Computed values

Q: What does PBEsol give for MnFe2Ni9 in Cmmm?
A: The ΔEf is -0.09 eV per atom.

Q: What does r²SCAN give for trigonal InB2N2P in P3m1?
A: The calculated minimum direct band gap is 0.565 eV.